At the r2SCAN meta-GGA level, Ir₆Zr₅Mg (Immm) shows a calculated energy gap including spin-orbit interaction of 0.00 eV.

According to HSE06 hybrid DFT, La₄SbP₃ (Pmmm) has a calculated energy gap including spin-orbit interaction of 0.00 eV.

According to HSE06 hybrid DFT, CuNiSb (F4̄3m) has a calculated energy gap including spin-orbit interaction of 0.00 eV.

According to HSE06 hybrid DFT, ZnCdMg₃₀O₃₂ (P4/mmm) has a calculated energy gap including spin-orbit interaction of 5.72 eV.

At the r2SCAN meta-GGA level, YbRb₂P₂O₇ (C2/c) shows a calculated energy gap including spin-orbit interaction of 0.00 eV.

At the r2SCAN meta-GGA level, Zn₃Au₂Cu₂ (R3̄m) shows a calculated energy gap including spin-orbit interaction of 0.00 eV.

At the r2SCAN meta-GGA level, LiSrHg2F8 (P-1) shows a calculated energy gap including spin-orbit interaction of 0.00 eV.

According to r2SCAN meta-GGA, Sn₂Al₃NiCa₃ (P6̄2m) has a calculated energy gap including spin-orbit interaction of 0.00 eV.

At the r2SCAN meta-GGA level, Sn₂Pd₂LuLaLi₂ (P4̄m2) shows a calculated energy gap including spin-orbit interaction of 0.00 eV.

At the r2SCAN meta-GGA level, AuAg₂RhBa₈ (P2/m) shows a calculated energy gap including spin-orbit interaction of 0.00 eV.

According to r2SCAN+rVV10, Ba₃Te₂Br (C2/m) has a calculated energy gap including spin-orbit interaction of 0.00 eV.

At the r2SCAN meta-GGA level, Pt₂Pd₂Fe₃ (C2/m) shows a calculated energy gap including spin-orbit interaction of 0.00 eV.

According to HSE06 hybrid DFT, ThLu₂S₃ (P3̄m1) has a calculated energy gap including spin-orbit interaction of 0.00 eV.

According to r2SCAN meta-GGA, Sc2Ti2CBi2 (I4/mmm) has a calculated energy gap including spin-orbit interaction of 0.00 eV.

According to r2SCAN+rVV10, CuSbTe (Pnma) has a calculated energy gap including spin-orbit interaction of 0.00 eV.

At the r2SCAN meta-GGA level, Pt₂Ni₂Zr₂HfAs₄ (Pm) shows a calculated energy gap including spin-orbit interaction of 0.00 eV.

According to HSE06 hybrid DFT, RuBiAsO (P4/nmm) has a calculated energy gap including spin-orbit interaction of 0.00 eV.

According to r2SCAN+rVV10, TaZrSe₄ (C2/m) has a calculated energy gap including spin-orbit interaction of 0.00 eV.

At the HSE06 hybrid DFT level, Cd₄HgO₅ (I4/m) shows a calculated energy gap including spin-orbit interaction of 0.00 eV.

According to r2SCAN meta-GGA, Pd₂CaSb (R3̄m) has a calculated energy gap including spin-orbit interaction of 0.00 eV.

At the r2SCAN meta-GGA level, VNb₄Ta₃ (P4/mmm) shows a calculated energy gap including spin-orbit interaction of 0.00 eV.

According to r2SCAN+rVV10, LaBi5 (Cmmm) has a calculated energy gap including spin-orbit interaction of 0.00 eV.

According to r2SCAN+U, Mo₄WCu₅Sr₁₀O₃₀ (C2/m) has a calculated energy gap including spin-orbit interaction of 1.91 eV.

At the r2SCAN meta-GGA level, CuPt₁₄Ge (Cmmm) shows a calculated energy gap including spin-orbit interaction of 0.00 eV.

According to r2SCAN meta-GGA, Sn₃AgBa₄O₁₂ (Im3̄m) has a calculated energy gap including spin-orbit interaction of 0.00 eV.

At the HSE06 hybrid DFT level, NaTeBr₄ (Cccm) shows a calculated energy gap including spin-orbit interaction of 0.00 eV.

At the r2SCAN meta-GGA level, InAuAgSc (F4̄3m) shows a calculated energy gap including spin-orbit interaction of 0.00 eV.

According to r2SCAN meta-GGA, NiSbTe (Pmn2₁) has a calculated energy gap including spin-orbit interaction of 0.00 eV.

At the r2SCAN meta-GGA level, Zr₃Hf₆O (Cmc2₁) shows a calculated energy gap including spin-orbit interaction of 0.00 eV.

At the HSE06 hybrid DFT level, Cu3Sb (Fm-3m) shows a calculated energy gap including spin-orbit interaction of 0.00 eV.

At the r2SCAN meta-GGA level, Pd₁₄MgSb (P4/mmm) shows a calculated energy gap including spin-orbit interaction of 0.00 eV.

At the r2SCAN+rVV10 level, La₆SbP₂S₃ (C2/m) shows a calculated energy gap including spin-orbit interaction of 0.00 eV.